r2SCAN+rVV10 run on MnSbSe₃ (Pnma) finished: average QTAIM atomic volume of Mn = 11.3 Å³, average QTAIM atomic volume of Sb = 23.6 Å³, average QTAIM atomic volume of Se = 28.1 Å³
r2SCAN run on Ti₅Mn₄Pd (P4/mmm) finished: average QTAIM atomic volume of Ti = 10.3 Å³, average QTAIM atomic volume of Mn = 16.8 Å³, average QTAIM atomic volume of Pd = 20.1 Å³
r2SCAN+U+rVV10 run on CsHoMnCl₆ (P312) finished: average QTAIM atomic volume of Cs = 39.1 Å³, average QTAIM atomic volume of Ho = 14.6 Å³, average QTAIM atomic volume of Mn = 11.3 Å³, average QTAIM atomic volume of Cl = 33.5 Å³
r2SCAN run on Ti₂ZnGe₃ (Amm2) finished: average QTAIM atomic volume of Ti = 10.8 Å³, average QTAIM atomic volume of Zn = 14.3 Å³, average QTAIM atomic volume of Ge = 19.4 Å³
r2SCAN+rVV10 run on NaTlCdCl4 (P21/m) finished: average QTAIM atomic volume of Na = 9.9 Å³, average QTAIM atomic volume of Tl = 31.6 Å³, average QTAIM atomic volume of Cd = 18.5 Å³, average QTAIM atomic volume of Cl = 33.4 Å³
r2SCAN+rVV10 run on cubic perovskite CsCaBr3 (Pm-3m) finished: average QTAIM atomic volume of Cs = 41.6 Å³, average QTAIM atomic volume of Ca = 13.1 Å³, average QTAIM atomic volume of Br = 41.9 Å³
r2SCAN+rVV10 run on Y2SbSe (Pmmn) finished: average QTAIM atomic volume of Y = 16.5 Å³, average QTAIM atomic volume of Sb = 40.1 Å³, average QTAIM atomic volume of Se = 33.3 Å³
r2SCAN+U run on Cs2LiPuCl6 (Fm-3m) finished: average QTAIM atomic volume of Cs = 38.3 Å³, average QTAIM atomic volume of Li = 3.8 Å³, average QTAIM atomic volume of Pu = 19.9 Å³, average QTAIM atomic volume of Cl = 33.3 Å³
r2SCAN+rVV10 run on C26H34N2O4 (P-1) finished: average QTAIM atomic volume of C = 9.0 Å³, average QTAIM atomic volume of H = 6.3 Å³, average QTAIM atomic volume of O = 16.2 Å³, average QTAIM atomic volume of N = 10.5 Å³
r2SCAN run on Sc₉In₃O₂ (P-3m1) finished: average QTAIM atomic volume of Sc = 13.8 Å³, average QTAIM atomic volume of In = 38.6 Å³, average QTAIM atomic volume of O = 12.6 Å³
r2SCAN+rVV10 run on Na₃Cr₂SbTe₆ (C2/m) finished: average QTAIM atomic volume of Na = 10.2 Å³, average QTAIM atomic volume of Cr = 12.7 Å³, average QTAIM atomic volume of Sb = 23.7 Å³, average QTAIM atomic volume of Te = 41.9 Å³
r2SCAN run on Ti₄ON₃ (Pm-3m) finished: average QTAIM atomic volume of Ti = 7.9 Å³, average QTAIM atomic volume of O = 10.0 Å³, average QTAIM atomic volume of N = 11.5 Å³
r2SCAN run on BaAg₂Al (R-3m) finished: average QTAIM atomic volume of Ba = 31.2 Å³, average QTAIM atomic volume of Ag = 28.3 Å³, average QTAIM atomic volume of Al = 19.8 Å³
r2SCAN run on LaRhSi (P213) finished: average QTAIM atomic volume of La = 22.7 Å³, average QTAIM atomic volume of Rh = 25.0 Å³, average QTAIM atomic volume of Si = 17.6 Å³
r2SCAN run on Zr2Pd3Al (P63/mmc) finished: average QTAIM atomic volume of Zr = 15.6 Å³, average QTAIM atomic volume of Pd = 20.8 Å³, average QTAIM atomic volume of Al = 9.0 Å³
r2SCAN run on V2MnIr3 (Cmmm) finished: average QTAIM atomic volume of V = 9.0 Å³, average QTAIM atomic volume of Mn = 9.8 Å³, average QTAIM atomic volume of Ir = 18.1 Å³